formula  case  theory  remark  infrared intensity (per cell, field normal to the surface) [km/mol]
α-cristobalite SiO2(101) with 4.9 single silanols per nm²  band of the bend of OH bonded to Hf and Si (one mode per cell) at the reacting site before the step O-HfI3* + H → O-HfI2* + HI (earlier: HfI4 binds at O-H and loses I as HI), 1.6 nm² cell  r2SCAN+rVV10  not checked against measurements  120